Calculated properties

compound & space group & functional & ΔE$_{mix}$ vs. P2/m LiYI$_4$ and P2/m LiYBr$_4$ [meV/atom] \\
\hline
Li$_2$Y$_2$I$_5$Br$_3$ & Cm, monoclinic & HSE06+D3 & 4.641 \\